First-principles data

Crystal; Space group; System; Method; Remark; Result
MgTiN2; R-3m; -; DFT-LDA; doubtful: it includes the strain energy of another functional's geometry; E_f -1.66 eV atom⁻¹
S1 Ti3; No. 182; -; GGA-PBEsol; -; lowest optical phonon frequency at Γ (imaginary shown as negative) 44.95 cm⁻¹
Be2 Cd3 S3 Te2; No. 119; -; GGA-PBEsol; -; V/N 23.5 A^3/atom
Sr1 Te3; No. 113; -; r²SCAN; -; V/N 33.7 A^3/atom
Y2NbVO8; I-4m2; +1% biaxial strain in the (110) plane, other dimensions held; HSE; -; calculated bandgap 4.99 eV
Hg1 Mn3 S4; No. 25; -; HSE12s; not the ground state; calculated bandgap 1.69 eV
Li1 S2 Sb1; No. 62; -; LAK; doubtful: it includes the strain energy of another functional's geometry; E_f -0.82 eV atom⁻¹
As1 Cd1 Gd1 O1; No. 129; -; GGA-PBEsol; -; "orientationally averaged effective hole mass (harmonic average) 0.244 m_0; max. atomic spin moment ms 6.763 μ_B"